DFT results

Calculations on Zn$_4$KP$_2$As (space group P4/mmm) with r2SCAN+rVV10 yield a directionally averaged hole effective mass (harmonic mean) of 0.566 m0. Calculations on In2Ga3P3As2 (space group R3m) with r2SCAN yield a directionally averaged hole effective mass (harmonic mean) of 0.179 m0. Calculations on ordered BaS$_{0.25}$Se$_{0.75}$ (space group P4/mmm) with GLLB-SC yield a directionally averaged hole effective mass (harmonic mean) of 0.614 m0. With PBEsol, we obtain for Sn$_2$LiNaF$_6$ (space group R3) a directionally averaged hole effective mass (harmonic mean) of 2.691 m0, a Voigt–Reuss–Hill shear modulus of 7.01 GPa, a Young's modulus (Voigt–Reuss–Hill average) of 18.57 GPa, a C$_{11}$ of 41.35 GPa and a C$_{12}$ of 25.61 GPa. With r2SCAN, we obtain for LiCa2PSe (space group P4/mmm) a directionally averaged hole effective mass (harmonic mean) of 0.381 m0. With TPSS, we obtain for Cd4SrO5 (space group I4/m) a directionally averaged hole effective mass (harmonic mean) of 1.281 m0. With r2SCAN, we obtain for CsInS2 (space group I4/mcm) a directionally averaged hole effective mass (harmonic mean) of 0.823 m0. With r2SCAN+D3(BJ)-ATM, we obtain for Ga$_2$Sc$_2$Y$_3$N$_7$ (space group R$\bar{3}$m) a directionally averaged hole effective mass (harmonic mean) of 0.661 m0. With r2SCAN+D3(BJ), we obtain for Zn$_2$Rb$_3$KSe$_4$ (space group Cm) (remark: doubtful) a directionally averaged hole effective mass (harmonic mean) of 1.678 m0. Calculations on SnNaAs (space group P3m1) with TASK yield a directionally averaged hole effective mass (harmonic mean) of 0.485 m0. With PBEsol, we obtain for AuLaOS (space group P4/nmm) a directionally averaged hole effective mass (harmonic mean) of 0.392 m0. With TM, we obtain for Mg$_2$AsH (space group R$\bar{3}$m) (remark: doubtful) a directionally averaged hole effective mass (harmonic mean) of 0.402 m0. With r2SCAN+rVV10, we obtain for PtAgNaCl$_6$ (space group P312) (remark: doubtful) a directionally averaged hole effective mass (harmonic mean) of 2.013 m0. Calculations on Rb2CaMgBi2 (space group P-4m2) with PBEsol yield a directionally averaged hole effective mass (harmonic mean) of 0.682 m0, a Voigt–Reuss–Hill shear modulus of 10.78 GPa, a Young's modulus (Voigt–Reuss–Hill average) of 27.16 GPa, a C$_{11}$ of 39.60 GPa and a C$_{12}$ of 8.35 GPa. Calculations on Cd$_3$Sn$_2$SSe$_4$ (space group Imm2) with r2SCAN (remark: doubtful) yield a directionally averaged hole effective mass (harmonic mean) of 0.831 m0. Calculations on Ga$_2$Lu$_2$SiGe$_3$O$_{14}$ (space group C2/m) with r2SCAN+D3(BJ) yield a directionally averaged hole effective mass (harmonic mean) of 1.562 m0 and a frequency of the highest optical mode at Γ in the computed cell of 901.5 cm-1. With rVV10, we obtain for Cd$_3$NCl$_2$I (space group Pm) (remark: doubtful) a directionally averaged hole effective mass (harmonic mean) of 0.340 m0. With r2SCAN, we obtain for NbRb$_2$SeCl$_5$ (space group I4mm) a directionally averaged hole effective mass (harmonic mean) of 1.357 m0. With LDA, we obtain for SrNa2SiS3Se (space group Cm) a directionally averaged hole effective mass (harmonic mean) of 1.075 m0. With GAM, we obtain for HgIn4P4Se (space group R3m) a directionally averaged hole effective mass (harmonic mean) of 0.163 m0. With PBEsol, we obtain for HfBaSb$_2$O$_8$ (space group C2/m) (remark: doubtful) a directionally averaged hole effective mass (harmonic mean) of 3.345 m0. Calculations on Cu2SnSTeSe (space group P21) with HSE06 yield a directionally averaged hole effective mass (harmonic mean) of 0.354 m0 and a mixing enthalpy with respect to Cmc21 Cu$_2$SnSSe$_2$ and Cmc21 Cu$_2$SnSTe$_2$ of 4.844 meV atom⁻¹. With PBEsol, we obtain for Cu2GaBSe4 (space group I-4) a directionally averaged hole effective mass (harmonic mean) of 0.369 m0, a Voigt–Reuss–Hill shear modulus of 38.94 GPa, a Young's modulus (Voigt–Reuss–Hill average) of 101.2 GPa, a C$_{11}$ of 118.5 GPa, a C$_{12}$ of 65.35 GPa and a C$_{13}$ of 67.27 GPa. With r2SCAN+D3(BJ)-ATM, we obtain for K2Al2Se3Te (space group C2) a directionally averaged hole effective mass (harmonic mean) of 0.773 m0. With r2SCAN+D3(BJ), we obtain for GaZnScO$_4$ (space group Imma) a directionally averaged hole effective mass (harmonic mean) of 1.330 m0. With LDA, we obtain for LaKSe$_2$ (space group R$\bar{3}$m) (keeping the RbLaSe$_2$ lattice) a directionally averaged hole effective mass (harmonic mean) of 0.606 m0. Calculations on Ge2S3Se (space group P-3m1) with r2SCAN yield a directionally averaged hole effective mass (harmonic mean) of 0.515 m0. With PBEsol, we obtain for Li$_2$CsAsBr$_6$ (space group R$\bar{3}$) (remark: doubtful) a directionally averaged hole effective mass (harmonic mean) of 2.121 m0. Calculations on ordered CdS$_{0.2}$Se$_{0.8}$ (space group R3m) with PBEsol yield a directionally averaged hole effective mass (harmonic mean) of 0.160 m0. Calculations on LiAlI4 (space group I-4) with vdW-DF-cx (remark: doubtful) yield a directionally averaged hole effective mass (harmonic mean) of 1.323 m0. Calculations on Cs2MnF2Cl4 (space group I4/mmm) with rMS-RPBEl (remark: doubtful) yield a directionally averaged hole effective mass (harmonic mean) of 3.059 m0. Calculations on SnK$_2$SeTe (space group P2$_1$/m) with BEEF-vdW yield a directionally averaged hole effective mass (harmonic mean) of 0.536 m0.